With r2SCAN shifted to the HSE06 gap with spin–orbit coupling, we obtain for Tl2UO2Cl4 (C2/m) a refractive index at long wavelengths of 1.94, an electronic permittivity of 3.76, a refractive index at 589 nm of 2.00, a birefringence at long wavelengths of 0.045, a birefringence at 589 nm of 0.070 and a Abbe number of 21.

With DFT-r2SCAN, we obtain for Na3As (P6_3/mmc) a shear modulus of 15.8 GPa, a Young's modulus of 39.0 GPa, a Poisson ratio of 0.24, a density of 2.42 g/cm³, a hydrostatic bulk modulus of 24.8 GPa and a universal anisotropy index of 0.59. Experimentally, it has a density of 2.37 g/cm³ (Na3As type, X-ray density) and a bulk modulus of 24.5 GPa (α).

Calculations on ScRh6SiAs3 (P-6m2) with DFT-r2SCAN yield a resistivity times mean free path along worst axis of 20.8 ×10⁻¹⁶ Ω m².

With DFT-r2SCAN, we obtain for FeBe4Al (F-43m) an absorption of a small sphere in water (400 to 700 nm) of 11 μm²/μm³ and an absorption of a small sphere in water (700 to 1350 nm) of 4.1 μm²/μm³.